With transition-state theory on rev-vdW-DF2//r²SCAN+rVV10, we obtain for the reaction MoO2Cl2 → MoO2Cl* + Cl* at a full inhibitor layer of (dimethylamino)trimethylsilane (bound by SiMe3(NMe2) + H* → SiC3H9* + C2H7N; 3.4 per nm²), less one molecule per cell, on a-InGaZnO₄ with a surface OH coverage of 6.9 per nm² (1.16 nm² cell, gas at 10 Pa) (remark: not checked against measurements; one patch of a glass that a learned potential made; the slab has a lower form; with estimated vibrations) a log10(forward TOF / s⁻¹) at 400 °C, without the back reaction of 4.2.
Calculations on Cl substituting for Mo at the metastable form of the coincidence interface of tetragonal MoSi2(110) with O-terminated α-quartz SiO2(0001) (one solute atom per 1.59 nm², matched at 9:7 surface cells, rotated by 19°, SiO2 strained by 4.4% and 4%) with RPBE (remark: not checked against measurements; an idealized interface, with no sites tried inside the SiO2; the partner has distorted; the clean interface may be only metastable; a lower, rearranged form isn't counted; the solute relaxes over 1 Å off that site) yield a solute segregation energy to the energetically preferred site from a substitutional site in bulk MoSi₂ (negative if bound) of -6.44 eV.
Calculations on Cl interstitial in amorphous In-Zn-O (In:Zn = 1:2) (charge -1, as a chloride ion, with Cl bonded to Zn at 2.30 Å, Zn at 2.43 Å, Zn at 2.46 Å, In at 2.92 Å) with r2SCAN meta-GGA (remark: a learned potential made the glass) yield a wavenumber of the highest harmonic normal mode of the defect in a frozen host of 259 1/cm and a Bader charge on that Cl atom of -0.65 e.
With optB88-vdW//rev-vdW-DF2, we obtain for the surface step Mo(CH₂CHCH₂)* + O* → Mo(CH₂CCH₂)* + OH* on the (321) face of molybdenum (remark: this method puts whole depositions too far uphill) a reaction energy at infinite separation of the adsorbed species of 0.66 eV.